When ErIrSi in Pnma is calculated with r2SCAN meta-GGA, the Re(ε) at 633 nm is 6.3 and the imaginary permittivity ε″ at 633 nm is 13. When Au1 Se2 Y1 in Ama2, #40 is calculated with r2SCAN meta-GGA, the r2SCAN Eg w/o SOC is 1.14 eV. We ran r2SCAN+rVV10 on Dy4 S4 Te3 in C2/m, #12 and found that its Pugh's ratio B/G is 2.06, its speed of longitudinal sound waves is 3.88 km s⁻¹, its sound velocity vT (shear mode) is 2.11 km s⁻¹, its average sound velocity is 2.35 km s⁻¹, its Debye temperature θD is 232 K and its minimum lattice thermal conductivity is 0.50 W/mK. When antifluorite Mg2C is calculated with r2SCAN meta-GGA, the me* is 0.28 m0.